{"compound": "Al2MnO4 spinel", "method": "r2SCAN", "calculated bandgap energy [eV]": 3.20}
{"compound": "AlF3", "space_group": "Cmcm", "system": "(110) surface, another cut", "method": "r2SCAN", "remark": "may be polar", "surface formation energy [J m-2]": 2.76}